Calculated properties

According to r2SCAN meta-GGA, the P_Al defect in zincblende AlAs in F-43m, #216 (neutral charge state) has an on-site force constant of P (in any direction) of 7.3 eV/Å².

At the r2SCAN+rVV10//rev-vdW-DF2 level, adsorbed O atom on Cu(111) (remark: the same calculation in rev-vdW-DF2 missed its lab check) shows a formation energy (against H2O(g) and H2(g)) of 0.50 eV.

At the RPBE on rescaled r2SCAN geometries level, a free-standing 0.22 nm thick (110) film of W in Im-3m (1 atomic layer) (remark: this method missed its lab check on elements' work functions) shows a work function of 5.15 eV.

According to transition-state theory on HSE06-D3(BJ)//r2SCAN+rVV10 with a ωB97M-V cluster correction, the etch step (*O)Si(OH)3 + HF(g) → *OH + SiF(OH)3(g) (HF breaking the last Si-O back bond; once the site has reacted with 1 H2O) on α-quartz SiO2(0001) with 9.7 geminal silanols per nm² (1.44 nm² cell) (remark: r2SCAN+rVV10 missed its lab check on barriers) has a log10 of the rate of crossing the barrier in s⁻¹ (from the gas at 1 Torr, per free site, 25 °C) of -14.2, a log10 of the rate of crossing the barrier in s⁻¹ (from the gas at 1 Torr, per free site, 250 °C) of -7.2, a log10 of the rate of crossing the barrier in s⁻¹ (from the gas at 1 Torr, per free site, 600 °C) of -3.4, a log10 of the rate constant of crossing the barrier in s⁻¹ (from the adsorbed state, 25 °C) of -8.2 and a log10 of the rate constant of crossing the barrier in s⁻¹ (from the adsorbed state, 250 °C) of 0.4.

At the PBE0-D3(BJ)/SMD//B3LYP-D4 level, the aqueous reaction Si(OH)3-NHSiH3 + F⁻ (Si–N cleavage, SiN_x cluster model) (1 further explicit water, etchant at 1 mol/L, associative path) (remark: this method missed its lab check; in ωB97M-V/SMD it lies below a neighboring minimum, so is no barrier from that side; with so few waters the separated reactants lie too high, so the etchant seems too reactive) shows a Gibbs energy of the second transition state relative to the separated reactants (H transfer, 25 °C) of 29.3 kJ/mol and a Gibbs energy of the third transition state relative to the separated reactants (Si-N breaks and H transfer, 25 °C) of 28.5 kJ/mol.

At the DD-PBE0 + transition-state theory with r2SCAN prefactors level, oxygen vacancy in amorphous In2O3 (structure 5, 180 atoms per cell) (remark: a learned potential made the glass; not checked against measurements) shows a log10 of the defect's diffusivity in cm²/s (charge +2, at 100 °C) of -17.1, a log10 of the defect's diffusivity in cm²/s (charge +2, at 200 °C) of -13.9, a log10 of the defect's diffusivity in cm²/s (charge +2, at 300 °C) of -11.7 and a log10 of the defect's diffusivity in cm²/s (charge +2, at 400 °C) of -10.2.

At the r2SCAN meta-GGA level, an In atom (bonded to 5 O; 2.62 Å from the defect) at interstitial H (charge -1; as H on metal; nearest metals In at 1.8 Å, Zn at 2.1 Å, In at 2.6 Å, Zn at 2.8 Å and In at 3.0 Å) in amorphous 4:1:1 indium-gallium-zinc oxide (remark: not checked against measurements; a learned potential made the glass; usually not the lowest form at this charge; without the cell's charged background, about 0.2 eV higher per unit of positive charge; with the core hole its sign may differ) shows an initial-state In 1s binding-energy shift (relative to its element's mean in the defect-free film) of 0.05 eV and an initial-state In 1s binding-energy shift (relative to the same atom without the defect) of 0.07 eV.

At the RPBE at r2SCAN's lattice level, the Sc_Hf-H_i complex in monoclinic HfO4Zr in Pc, #7 (orthorhombic (polar), alternately stacked (001) planes of Hf and Zr, defect charge -2, C1 point symmetry) shows a bond length H-Zr (at the defect) of 1.956 Å.